r²SCAN shifted to the HSE06 gap predicts that Pa2O5H2 (Cmmm) has a static index of refraction (electronic only) of 1.97, an electronic dielectric constant of 3.88, a n(589 nm) of 2.02, a long-wavelength Δn of 0.169, a birefringence at a wavelength of 589 nm of 0.181 and an Abbe number of 30.

DFT-r2SCAN gives Nb3TaLi4O12 (R3) a bulk-to-shear modulus ratio of 1.66, a longitudinal sound velocity of 6.38 km/s, a transverse sound velocity of 3.68 km/s, an average sound velocity of 4.09 km/s, a Debye temperature of 555 K and a minimum phonon thermal conductivity of 1.6 W m⁻¹ K⁻¹.

DFT-r2SCAN gives ZnCu2La6 (Immm) an average QTAIM atomic volume of La of 30.7 Å³, an average QTAIM atomic volume of Cu of 25.2 Å³ and an average QTAIM atomic volume of Zn of 33.4 Å³.

DFT-r2SCAN predicts that LiCa2Si3 (Pnnm) has an average Bader charge of Li of 0.85 e, an average Bader charge of Ca of 1.37 e and an average Bader charge of Si of -1.20 e.